First-principles data

Compound & Case & Method & Remark & Result \\
\hline
step in which adsorbed Al(CH3)2Cl2 and adsorbed NiCl react to give adsorbed Al(CH3)Cl2 and adsorbed Ni(CH3)Cl on Al-terminated Ni2Al3(10-11) & - & harmonic transition-state theory on r2SCAN+rVV10//rev-vdW-DF2 & the same calculation in rev-vdW-DF2 missed its lab check on barriers; the saddle is only one stage's, and another may be higher; DFT didn't follow the whole path & base-10 logarithm of the per-site forward rate constant in s⁻¹ at 200 °C and unit coverages 8.8; base-10 logarithm of the per-site forward rate constant in s⁻¹ at 300 °C and unit coverages 9.4; base-10 logarithm of the per-site forward rate constant in s⁻¹ at 400 °C and unit coverages 9.8; log10 of the backward rate constant in site⁻¹ s⁻¹ at 300 °C and unit coverages 5.8 \\
the reaction CCCHCCF2* → CCCHCCF* + F* on Al/Cu-terminated θ-CuAl2(101) & - & harmonic transition-state theory on RPBE//rev-vdW-DF2 & the saddle has no imaginary mode on a rigid slab & log10 of the rate constant of the forward reaction in s⁻¹ at 200 °C 6.8; log10 of the rate constant of the forward reaction in s⁻¹ at 300 °C 7.8; log10 of the rate constant of the forward reaction in s⁻¹ at 400 °C 8.5; log10 of the backward rate constant in site⁻¹ s⁻¹ at 300 °C and unit coverages -6.3 \\
POF3(a) → PF2O(a) + F(a) on the Rh(100) facet & - & harmonic transition-state theory on rev-vdW-DF2 & this method missed its lab check on barriers & log10 of the rate constant of the forward reaction in s⁻¹ at 200 °C 11.0; log10 of the rate constant of the forward reaction in s⁻¹ at 300 °C 11.3; log10 of the rate constant of the forward reaction in s⁻¹ at 400 °C 11.6; log10 of the backward rate constant in site⁻¹ s⁻¹ at 300 °C and unit coverages 4.4; log10 of the reaction probability per gas-surface collision at 300 °C 0.0 \\
surface step Hf(N(CH3)2)4(NH2)* → Hf(N(CH3)2)4* + NH2*, HfN(100), Hf/N termination & - & harmonic transition-state theory on r2SCAN+rVV10//rev-vdW-DF2 & the same calculation in rev-vdW-DF2 missed its lab check on barriers & log10 of the rate constant of the forward reaction in s⁻¹ at 200 °C 1.5; log10 of the rate constant of the forward reaction in s⁻¹ at 300 °C 3.6; log10 of the rate constant of the forward reaction in s⁻¹ at 400 °C 5.0; log10 of the backward rate constant in site⁻¹ s⁻¹ at 300 °C and unit coverages 9.2 \\
HCOOH(a) → COOH(a) + H(a) on the Ir(211) surface with a preadsorbed fluorine density of 12.8 atoms/nm² & surface cell area 1.09 nm² & harmonic transition-state theory on RPBE//rev-vdW-DF2 & the layer rearranges into a higher form than its reference, and a lower one may exist & log10 of the rate constant of the forward reaction in s⁻¹ at 200 °C -5.5; log10 of the rate constant of the forward reaction in s⁻¹ at 300 °C -2.4; log10 of the rate constant of the forward reaction in s⁻¹ at 400 °C -0.2; log10 of the backward rate constant in site⁻¹ s⁻¹ at 300 °C and unit coverages -1.6 \\
acac dissociation from adsorbed Al(acac)(CH3) to Al(CH3)* + acac* on Ru(10-11) & acac: acetylacetonate & harmonic transition-state theory on RPBE//rev-vdW-DF2 & the barrier may be too low, as DFT didn't follow the whole path & log10 of the rate constant of the forward reaction in s⁻¹ at 200 °C 2.8; log10 of the rate constant of the forward reaction in s⁻¹ at 300 °C 4.7; log10 of the rate constant of the forward reaction in s⁻¹ at 400 °C 6.1; log10 of the backward rate constant in site⁻¹ s⁻¹ at 300 °C and unit coverages 7.2 \\
reaction Ni(CH2CHCH2)(Cp)* → Ni(cyclo[CCHCHCHCH])(CH2CHCH2)* + H* on Al/Ni-terminated NiAl(110) precovered with 12.8 Al per nm² & surface cell area 0.94 nm² & harmonic transition-state theory on optB88-vdW//rev-vdW-DF2 & the same calculation in rev-vdW-DF2 missed its lab check on clean surfaces' barriers; the surface itself rearranges; a lower path, on which other bonds change too, may exist & log10 of the rate constant of the forward reaction in s⁻¹ at 200 °C -10.0; log10 of the rate constant of the forward reaction in s⁻¹ at 300 °C -6.1; log10 of the rate constant of the forward reaction in s⁻¹ at 400 °C -3.3; log10 of the reaction probability per gas-surface collision at 300 °C -5.4 \\
the reaction MoCl4* → MoCl3* + Cl* on Mo(110) precovered with 14.3 Al per nm² & 1.12 nm² cell & harmonic transition-state theory on RPBE//rev-vdW-DF2 & it may split as it lands; may be too fast, as any rise to the separated fragments isn't counted; further bonds break past the saddle & log10 of the rate constant of the forward reaction in s⁻¹ at 200 °C 8.6; log10 of the rate constant of the forward reaction in s⁻¹ at 300 °C 9.4; log10 of the rate constant of the forward reaction in s⁻¹ at 400 °C 9.9 \\
Si2Cl6* → SiCl2SiCl3* + Cl* on Si-terminated CoSi2(111) with 3.4 Cp nm⁻² preadsorbed & surface cell area 1.49 nm² & harmonic transition-state theory on RPBE//rev-vdW-DF2 & the surface itself rearranges; the search may have missed a lower arrangement of the layer; the barrier may be too low, as DFT didn't follow the whole path; may be too fast, as any rise to the separated fragments isn't counted; the reactant is unbound in this method, so this means little & log10 of the rate constant of the forward reaction in s⁻¹ at 200 °C -3.3; log10 of the rate constant of the forward reaction in s⁻¹ at 300 °C -0.4; log10 of the rate constant of the forward reaction in s⁻¹ at 400 °C 1.6 \\
cleavage of SiH3Cl* into SiH2Cl* + H* on a NiSi2(111) slab terminated by Si and pre-covered by 1.7 PF3 per nm² & surface cell area 1.15 nm² & harmonic transition-state theory on r2SCAN+rVV10//rev-vdW-DF2 & the same calculation in rev-vdW-DF2 missed its lab check on clean surfaces' barriers & log10 of the rate constant of the forward reaction in s⁻¹ at 200 °C 6.2; log10 of the rate constant of the forward reaction in s⁻¹ at 300 °C 7.1; log10 of the rate constant of the forward reaction in s⁻¹ at 400 °C 7.8; log10 γ (reaction probability per gas-phase collision with the surface, no blocking by the layer, 300 °C) -5.4 \\
SiClI* dissociation to SiI* and Cl* on Mo/Si-terminated t-MoSi2(110) & - & harmonic transition-state theory on RPBE//rev-vdW-DF2 & - & log10 of the rate constant of the forward reaction in s⁻¹ at 200 °C 9.0; log10 of the rate constant of the forward reaction in s⁻¹ at 300 °C 9.6; log10 of the rate constant of the forward reaction in s⁻¹ at 400 °C 10.1; log10 of the backward rate constant in site⁻¹ s⁻¹ at 300 °C and unit coverages 7.5 \\
Pt(CH2CHCH2)(CH2CHCH)* → Pt(CH2CHCH2)* + CH2CHCH* over the Si-terminated (011) facet of PtSi (b < a < c) & - & harmonic transition-state theory on RPBE//rev-vdW-DF2 & the barrier may be far too high, as the path may not begin at the reactant's lowest pose & log10 of the rate constant of the forward reaction in s⁻¹ at 200 °C 8.3; log10 of the rate constant of the forward reaction in s⁻¹ at 300 °C 9.1; log10 of the rate constant of the forward reaction in s⁻¹ at 400 °C 9.7; log10 of the backward rate constant in site⁻¹ s⁻¹ at 300 °C and unit coverages 4.8 \\